r2SCAN gives Mg5Zn4Al4 [I4/m] a number of 3d electrons per zinc atom in filled states of 10, a centre of gravity of the occupied Zn 3d states with respect to the Fermi energy of -7.87 eV, a number of 3p electrons per aluminum atom in filled states of 2.9 and a centre of gravity of the occupied Al 3p states with respect to the Fermi energy of -3.89 eV.

r2SCAN gives Ba3Ga4Si2 [C2/m] a closest Ga–Ga contact distance of 2.47 Å, a minimum gallium–silicon bond distance d_min of 2.48 Å, a minimum barium–gallium bond distance d_min of 3.54 Å and a minimum barium–silicon bond distance d_min of 3.54 Å.

r2SCAN gives Ca5Au4Ga [P4/mmm] a N(E_F) including spin-orbit coupling of 0.60 per eV per atom.

r2SCAN+U predicts that PbIn2NpCl8 [P2/m] has an average Bader charge of Pb of 1.37 e, an average Bader charge of In of 0.83 e, an average Bader charge of Np of 2.34 e and an average Bader charge of Cl of -0.67 e.